First-principles data

| formula | system | theory | remark | quadrupole coupling C_Q of ⁷¹Ga [MHz] |
|---|---|---|---|---|
| amorphous In-Ga-Zn oxide (In:Ga:Zn = 1:1:2) | Ga atom (bonded to 4 O at 1.84 to 1.95 Å), defect-free, quenched sample 8 | r2SCAN with semicore states | such values missed their lab check; a learned potential made the glass | -22.5 |